We ran r2SCAN on r2SCAN+rVV10 geometries on a surface Ir atom (bonded to 9 Ir, and to O of the adsorbate; level with the adsorbate-free surface's top heavy atom) beside intact adsorbed H2O2 on bare Ir(111) (coverage 0.98 per nm²) (remark: at best metastable, as a reacted form is lower) and found that its Bader charge on Ir in the ground state is 0.10 e and its atoms-in-molecules (AIM) charge on Ir with the core vacancy present and its charge counted is -0.06 e.